Simulation summary

[r2SCAN + spin-orbit coupling] C15 Ir2La, r2SCAN structure: ballistic conductance per area (across the (001) plane) = 0.274 ×10¹⁵ S/m², ballistic conductance per area (across the (110) plane) = 0.259 ×10¹⁵ S/m², ballistic conductance per area (across the (111) plane) = 0.259 ×10¹⁵ S/m²
[optB88-vdW//rev-vdW-DF2] splitting of an adsorbed CCCC molecule into 2 C2 adspecies on Al/Rh-terminated RhAl(110) (remark: the same calculation in rev-vdW-DF2 missed its lab check): activation barrier from the adsorbed reactant = 1.22 eV
[r2SCAN+rVV10] amorphous SiO2 film surface with an areal OH density of 4.1/nm², MoO2Br2 adsorbed on a full inhibitor layer of acetic acid (bound by AcOH + OH* → C2H3O2* + H2O; 3.4 per nm²), less one molecule per cell,, 1.45 nm² cell (remark: not checked against measurements; one patch of a glass that a learned potential made; the slab has a lower form): molecular adsorption energy (negative if bound) = -0.84 eV
[HSE06 on r2SCAN+rVV10 geometries] rutile-phase TiO2, (110) film at -1% biaxial strain, space group Imma (remark: not checked against measurements): calculated band gap = 3.5 eV